product complex (PC) for the ligand exchange RuCl2(CO)3(g) + BH3(g) → RuHCl(CO)3(g) + BH2Cl(g), S = 0 by r2SCAN-D4//ωB97X-D3(BJ) (remark: not checked against measurements) → enthalpy relative to the separated reactants at 298 K -165.6 kJ mol⁻¹
Y + Sn system (two neutral atoms in free space), Y → Sn (at rest), vs. E_lab, classical scattering on the repulsive part of V(r), lowest state found by scalar-relativistic r2SCAN (remark: not checked against measurements) → nuclear stopping power per unit atomic number density at 175 eV 462 eV Å², nuclear stopping power per unit atomic number density at 525 eV 855 eV Å², nuclear stopping power per unit atomic number density at 1749 eV 1580 eV Å², nuclear stopping power per unit atomic number density at 5247 eV 2520 eV Å²